First-principles data

Within HSE, W$_{2}$Al (I4/mmm, #139) (remark: without LO-TO splitting) is found to have a highest zone-center phonon of 355 cm-1.